Computed values

crystal  functional  remark  gate dielectric density [g/cm^3]  optical dielectric constant of the insulator
4H-SiC covered by a-Si₀.₇Zr₀.₃O₂  r2SCAN meta-GGA  a learned potential made the glass  2.932  2.623
GaN covered by a-Si₀.₉Er₀.₁O₁.₆₇N₀.₁₉  r2SCAN meta-GGA  a learned potential made the glass  2.884  2.415
Si covered by a-SiO₁.₇₁N₀.₁₉  r2SCAN meta-GGA  a learned potential made the glass; this method failed its lab check  2.292  2.270
1L-MoTe₂ covered by a-Sc₀.₈Ti₀.₂O₁.₆  r2SCAN meta-GGA  a learned potential made the glass; this method failed its lab check  3.594  4.290
GaN covered by a-Be₀.₈Si₀.₂O₁.₂  r2SCAN meta-GGA  a learned potential made the glass  2.326  2.467
GaN covered by a-Hf₀.₇Ga₀.₃O₁.₅₉N₀.₁₈  r2SCAN meta-GGA  a learned potential made the glass  8.145  4.224
4H-SiC covered by a-Ga₀.₉Y₀.₁O₁.₅  r2SCAN meta-GGA  a learned potential made the glass  4.998  3.418
InGaAs₂ covered by a-Y₀.₇Si₀.₃ON₀.₄₃  r2SCAN meta-GGA  a learned potential made the glass; this method failed its lab check  4.444  3.965